Simulation summary

Task: estimate the DFT-r2SCAN result for an O atom (bonded to 2 In and 2 Zn; 3.21 Å from the defect) at an O vacancy holding two H (charge 0; as two H on metals; the missing O was bonded to 2 In and 2 Zn; nearest metals Zn at 1.8 Å, In at 2.2 Å, In at 2.4 Å, Zn at 3.0 Å and Ga at 3.4 Å) in a-In–Ga–Zn–O with cation ratio In:Ga:Zn = 1:1:2 (remark: not checked against measurements; a learned potential made the glass; with the core hole its sign may differ).
Answer: ΔEB(O 1s, initial state) with respect to the pristine-film O average 0.07 eV and ΔEB(O 1s, initial state) with respect to the same site in the defect-free cell 0.00 eV

Q: What does r2SCAN+rVV10 give for Hf0.5Zr0.5O2 with the monoclinic P21/c structure, Ba acceptors on 3.12% of the cation sublattice, O-site vacancies (1.56%) providing charge compensation (cell and ions relaxed to zero stress, single Zr16Hf15BaO63 SQS cell) (remark: not checked against measurements)?
A: The total energy relative to the ferroelectric orthorhombic phase (Pca21) is -23.2 meV per formula unit.